Calculated properties

## otherwise H-passivated Si(001)-2×1 surface, reaction SiH3Cl(g) → SiH3* + Cl* (dissociative adsorption) at neighbouring atoms of two dimers in one row (bare Si and bare Si), 2.36 nm² surface cell
rev-vdW-DF2//r²SCAN+rVV10 results
remark: r2SCAN+rVV10 missed its lab check on barriers
activation barrier (from the adsorbed state): 0.05 eV
transition-state energy (relative to the separated reactants): -0.28 eV
reverse barrier: 2.28 eV
overall barrier (largest rise from any state to a later one): 0.05 eV

## amorphous SiO2 with 4.1 OH per nm², reaction O-H* + (O)2Si(SiCl3)Cl* → (O)3Si(SiCl3)* + HCl (later ligand exchange; following O-H* + Si2Cl6 → O-Si(SiCl3)Cl2* + HCl and then O-H* + O-Si(SiCl3)Cl2* → (O)2Si(SiCl3)Cl* + HCl; the grafted Si is bonded to two O of the surface; SiCl3 = trichlorosilyl), 1.45 nm² cell
ωB97M-V//r²SCAN+rVV10 results
remark: r2SCAN+rVV10 missed its lab check on barriers; may be largely strain; one patch of a glass that a learned potential made
activation barrier: 2.84 eV
reverse barrier (from the adsorbed products): 1.01 eV

## (2×1)-reconstructed Ge(100) surface with each dimer atom capped by a single Br, etch step (*Ge)2GeBr2 + HBr(g) → (*Ge)GeBr3 + *GeH (HBr breaking the Ge-Ge back bond; once the site has reacted with 1 Br2), 1.28 nm² surface cell
RPBE//r²SCAN+rVV10 results
remark: r2SCAN+rVV10 missed its lab check on barriers; includes the strain of a crowded layer; one ligand starts as a bridge to another atom; other bonds change too
activation barrier (from the adsorbed state): 2.60 eV
transition-state energy (relative to the separated reactants): 2.62 eV
reverse barrier: 0.45 eV